Calculations on a regular Si-O bond near the interface of amorphous SiO2 on amorphous InGaZnO4 (0.4 Å into the amorphous InGaZnO4 from interface 1, total charge 0, reaction: among the atoms of Si-O + a free H atom, a step that breaks In-O, In-O and Zn-O and forms In-O, Zn-O, Zn-O and O-H) with r2SCAN (remark: one path at one site in one model; a more direct path may be much lower; not checked against measurements) yield an energy of the transition state relative to the neutral site alone and a free H atom of 0.54 eV.

Calculations on an O vacancy near the interface of m-HfO2(001) on a-SiO2 (2.2 Å into the amorphous SiO2 from interface 1, total charge 0, reaction: among the atoms of Si-Si + a free H atom, a step that breaks Si-Si and Si-O and forms Si-H) with HSE06 (remark: one path at one site in one model; a more direct path may be much lower; not checked against measurements) yield an energy of the transition state relative to the neutral site alone and a free H atom of 0.11 eV.